Calculated properties

- the product complex of the gas-phase ligand exchange ZnCl2 + Zn(C2H5)2 → Zn(C2H5)Cl + Zn(C2H5)Cl, singlet: r2SCAN-D4//ωB97X-D3(BJ) (remark: not checked against measurements) enthalpy at 298 K with respect to the infinitely separated reactants -123.0 kJ mol⁻¹